Simulation summary

Mg3La3Au2In [P-62m] / MACE-MPA-0 (machine-learned potential) / bulk modulus: 55 GPa
ordered VTa0.5Nb0.5O4 [Immm] / DFT-PBEsol / bulk modulus: 227 GPa